formula  case  functional  remark  position of the +2/+1 charge transition level relative to the valence-band maximum of 4H-SiC [eV]
silicon substituted for carbon near the interface of SiO2 with the (11-20) face of 4H-SiC  at a depth of 3.8 Å in the 4H-SiC from interface 1, site bound to 4 Si  TASK  one site in one model; one charge is only metastable; the same calculation in HSE06 missed its lab check  -0.33